Computed values

reaction Ti(N(CH3)2)3Cp(g) + 2 SiH3N(CH3)2(g) → TiSi2(s) + CpH(g) + 5 CH3NCH2(g) + 5 H2(g) by rev-vdW-DF2 (remark: this method missed its lab check, putting depositions too far uphill) -> ΔE_elec of reaction 6.85 eV, ΔG_rxn (200 °C, each gas at 1 bar) 0.71 eV, ΔG_rxn (300 °C, each gas at 1 bar) -0.38 eV, ΔG_rxn (400 °C, each gas at 1 bar) -1.46 eV
Mo(C6H6)2(g) + 24 H2O(g) → Mo(s) + 12 CO2(g) + 30 H2(g) by rev-vdW-DF2 (remark: this method missed its lab check, putting depositions too far uphill) -> ΔE_elec of reaction 9.60 eV, ΔG_rxn (200 °C, each gas at 1 bar) -4.23 eV, ΔG_rxn (300 °C, each gas at 1 bar) -6.03 eV, ΔG_rxn (400 °C, each gas at 1 bar) -7.91 eV
reaction Ir(C2H4)2Cp(g) + 11/4 O3(g) → Ir(s) + 3/4 CpH(g) + 2 C2H4(g) + 5/4 CO2(g) + 11/4 O2(g) + 1/4 H2O(g) by r2SCAN+rVV10//rev-vdW-DF2 (remark: this method missed its lab check, putting depositions too far uphill) -> ΔE_elec of reaction -10.52 eV, ΔG_rxn (200 °C, each gas at 1 bar) -12.95 eV, ΔG_rxn (300 °C, each gas at 1 bar) -13.44 eV, ΔG_rxn (400 °C, each gas at 1 bar) -13.92 eV
the reaction W(CH3)6(g) + NH3(g) → W(s) + HCN(g) + 5 CH4(g) by r2SCAN+rVV10//rev-vdW-DF2 (remark: this method missed its lab check, putting depositions too far uphill) -> ΔE_elec of reaction -3.91 eV, ΔG_rxn (200 °C, each gas at 1 bar) -6.53 eV, ΔG_rxn (300 °C, each gas at 1 bar) -7.04 eV, ΔG_rxn (400 °C, each gas at 1 bar) -7.53 eV